Simulation summary

[PET-MAD-S 1.6 (machine-learned potential)] Zn3AgSc3Si2 in #189: B0 = 94 GPa
[PET-OMat-S (machine-learned potential)] MoWCo6 in Cmmm: B0 = 221 GPa
[HSE12s] AgCu7 in #225: B0 = 110 GPa
[PET-OMAD-S (machine-learned potential)] GaCu4Sc in #216: B0 = 116 GPa